DFT results

formula, system, method, remark, Hf 4f7/2 binding energy shift relative to the substrate peak [eV], initial-state component of the Hf 4f7/2 binding energy shift with respect to the substrate line [eV], relaxation contribution to the Hf 4f7/2 chemical shift with respect to the substrate peak [eV]
hydroxyl-covered monoclinic HfO2(-111) with OH densities of 2.3 nm⁻² (terminal) and 2.3 nm⁻² (bridging), "surface Hf atom (bonded to 6 O, and to Cl of the adsorbate; 1.6 Å below the adsorbate-free surface's top heavy atom) beside intact adsorbed SiMe3Cl, 0.76 nm⁻² coverage", r²SCAN ΔSCF on r²SCAN+rVV10 geometries, "its lab check passed, but had no case like this; at best metastable, as a reacted form is lower; less sure for a transition metal in a compound", 0.29, 0.23, 0.06